Simulation summary

At the PBEsol+DMFT level, half-Heusler TiPtGe (F-43m) ((110) in-plane biaxial strain of +1.2%) shows a maximum dynamically screened moment of a d shell in the paramagnetic state of 0.054 μ_B and a max. d-shell μ_inst of 1.573 μ_B.

At the PBEsol+DMFT level, CoNi2 (C2/m) (-3% [010] uniaxial strain) shows a maximum dynamically screened moment of a d shell in the paramagnetic state of 1.033 μ_B, a max. d-shell μ_inst of 1.676 μ_B and a quasiparticle mass enhancement of 2.394.

At the PBEsol+DMFT level, FeCoGa (I4mm) shows a maximum dynamically screened moment of a d shell in the paramagnetic state of 1.737 μ_B and a max. d-shell μ_inst of 2.280 μ_B.

At the PBEsol+DMFT level, La3Ru2Sn3 (C2/m) shows a maximum dynamically screened moment of a d shell in the paramagnetic state of 0.060 μ_B, a max. d-shell μ_inst of 1.476 μ_B and a quasiparticle mass enhancement of 1.069.

According to PBEsol+DMFT, Ta3Mn8Mg (P3m1) has a maximum dynamically screened moment of a d shell in the paramagnetic state of 0.733 μ_B, a max. d-shell μ_inst of 2.114 μ_B and a quasiparticle mass enhancement of 1.525.

At the PBEsol+DMFT level, RuNiPt6 (I4/mmm) shows a maximum dynamically screened moment of a d shell in the paramagnetic state of 0.533 μ_B, a max. d-shell μ_inst of 1.654 μ_B and a quasiparticle mass enhancement of 1.328.

At the PBEsol+DMFT level, MoNiAg2Al6 (Amm2) shows a maximum dynamically screened moment of a d shell in the paramagnetic state of 0.099 μ_B, a max. d-shell μ_inst of 1.646 μ_B and a quasiparticle mass enhancement of 1.073.

According to PBEsol+DMFT, Ni2Ru3 (Immm) has a maximum dynamically screened moment of a d shell in the paramagnetic state of 0.194 μ_B, a max. d-shell μ_inst of 1.588 μ_B and a quasiparticle mass enhancement of 1.410.